[WC] Co₂AgAl₂ in R3m, Pb_Al (next to 3 Ag, 6 Al and 3 Co), substitution level 1/14: near-Fermi-level density of states (DOS, window half-width ≈ 0.4 eV) = 0.822 states/eV per atom, spin polarisation of the electronic states near the Fermi level = -40.28 %, net magnetic moment of the simulation cell (spin only) = 12.89 μ_B, maximum site-projected spin moment = 1.595 μ_B
[optB86b-vdW] Pd₅Al₆ in C2/m: near-Fermi-level density of states (DOS, window half-width ≈ 0.4 eV) = 0.315 states/eV per atom
[hybrid DFT (HSE06)] RuRh₄ in C2/m, Oᵢ⁰, 30 atoms per supercell: near-Fermi-level density of states (DOS, window half-width ≈ 0.4 eV) = 0.856 states/eV per atom
[DFT (r2SCAN)] NiAu₄Zn₃ in P4/mmm, (110) surface plane, 6.6-Å-thick slab: E_surf = 0.98 J/m2